Co (P63/mmc) (in tension along [10-10], other stresses relaxed) was studied in PBEsol (remark: past the first instability in PBEsol), where its stiffness of the softest long-wavelength acoustic mode at a tensile strain of 12.5% equals -29.0 GPa, its stiffness of the softest long-wavelength acoustic mode at a tensile strain of 15% equals -54.5 GPa and its stiffness of the softest long-wavelength acoustic mode at a tensile strain of 17.5% equals -65.4 GPa.